{"compound": "MnBiO4", "space_group": "Cmmm", "method": "OFR2", "density of states within about 0.4 eV of the Fermi energy [states/eV per atom]": 0.248, "spin polarization near the Fermi level [%]": 21.23, "maximum site-projected spin moment [μB]": 3.107}